Calculated properties

[r2SCAN] CaPtZn2Ge (calcium platinum zinc germanide) [Imm2]: unscreened plasma energy of the conduction electrons = 5.68 eV, smallest principal Drude plasma energy ħω_p = 5.43 eV, lowest plasmon energy = 14.13 eV, localized surface plasmon resonance quality factor −ε1/ε2 at 633 nm = 0.81, opaque-surface solar absorptance α_sol = 35 %, visible light transmittance of a 10 nm film = 41 %
[r2SCAN] Sn5As4Se [C2/m]: unscreened plasma energy of the conduction electrons = 7.28 eV, smallest principal Drude plasma energy ħω_p = 7.14 eV, lowest plasmon energy = 15.95 eV, localized surface plasmon resonance quality factor −ε1/ε2 at 633 nm = 0.04, opaque-surface solar absorptance α_sol = 28 %, visible light transmittance of a 10 nm film = 11 %